First-principles data

According to r²SCAN+rVV10, the (170) surface plane of InHg2Br (Cmcm) has an E_vac − E_F of 4.3 eV.